Computed values

Compound, Symmetry, Functional, Remark, Result, experiment
(001)-oriented W7Se10S12 surface, "P1, no. 1", r²SCAN+rVV10, -, surface energy 0.12 J/m2, -
NbF, "P31, no. 144", DFT-r2SCAN, -, volume 15.6 Å³/atom, -
BiAlSe2F4, "P-1, no. 2", r²SCAN+rVV10, -, formation energy -2.35 eV/atom, -
SnV2O5, C2/c, r²SCAN+U+rVV10, -, computed band gap 1.16 eV, -
HfFeGe, "P-62m, no. 189", DFT-r2SCAN, -, bulk modulus 146 GPa, -
Li7Mn20O40, Cm, r²SCAN+U, the magnetic order is undecided, largest atomic moment 3.34 μB; magnetisation 0.18 T; lead of parallel spins over the best other order -4 meV per magnetic atom, -
NiSiSb, "P21/c, no. 14", DFT-r2SCAN, -, bulk modulus 116 GPa, -
GeS2, "I-4, no. 82", r²SCAN+rVV10, -, shear modulus 7 GPa; Young's modulus 17 GPa, "GeS2 (amorphous): shear modulus = 8.9 GPa, Young's modulus = 20 GPa"